Task: estimate the r2SCAN meta-GGA result for one N atom replacing one O atom in a-InGaZnO4 at a reduced density of 4.75 g/cm³ (at an O site originally bonded to Zn at 2.06 Å, In at 2.07 Å, In at 2.09 Å) (remark: a learned potential made the glass; not checked against measurements, and a related check on crystals missed; one site in one model).
Answer: reaction energy of filling the O vacancy (negative if favourable) (from ½N2, charge 0 when empty and -1 when filled, Fermi level at the conduction band minimum) 1.22 eV and reaction energy of filling the O vacancy (negative if favourable) (from ½N2, charge +2 when empty and -1 when filled, Fermi level at the conduction band minimum) 0.59 eV